First-principles data

When Hf₅Sn₂Te₃Se₉ (space group #6) is calculated with r²SCAN+rVV10, the ΔHf is -1.18 eV per atom.

When NbFeB (space group #189) is calculated with PBE, the maximum local magnetic moment is 0.97 μB, the spontaneous magnetization is 0.07 T, the absolute DOS spin polarization at EF is 13 % and the E(lowest non-FM order) − E(FM) is -18 meV per magnetic atom.

We ran r²SCAN+U on Co3Al3Cr2O12 (space group R3) and found that its maximum local magnetic moment is 2.38 μB, its spontaneous magnetization is 0.00 T and its E(lowest non-FM order) − E(FM) is -78 meV per magnetic atom.

We ran HSE06 on Al₃CrO₄(OH)₄ (space group #6) and found that its calculated bandgap is 5.61 eV.

We ran PBE+U linear response, mean field on La₂CuRhO₆ (space group #148) (transition: Curie) and found that its mean-field Curie temperature from linear-response theory is 359 K.

We ran r²SCAN+rVV10 on MgZn₂P₂ (space group #160) and found that its magnetic moment is 0.00 Bohr magnetons per atom.

When OH₂Br₂Cl (space group #1) is calculated with optB86b-vdW, the ρ is 2.91 g/cm³ and the decomposition energy ΔEd (compound minus competing phases) is 41 meV/atom.

We ran r2SCAN on KNi₂VSe₄ (space group #28) and found that its maximum local magnetic moment is 0.83 μB, its spontaneous magnetization is 0.00 T and its absolute DOS spin polarization at EF is 0.0 %.

When BaNi₂PtO₆ (space group #149) (element: Ni) is calculated with PBEsol+U+V, the average linear-response Hubbard U is 8.87 eV, the average intersite interaction V with the ligands from linear-response theory is 1.02 eV and the d-orbital contribution to the valence band maximum from PBEsol+U+V is 19 %.

We ran r2SCAN on KIrF₆ (potassium hexafluoroiridate(V)) (space group #148) and found that its volume per atom is 14.6 Å^3/atom.

When K₂PdP₂ (space group #63) is calculated with HSE06, the calculated bandgap is 1.85 eV.

We ran PBE on L21 CeCu₂In and found that its magnetic moment is 0.00 Bohr magnetons per atom.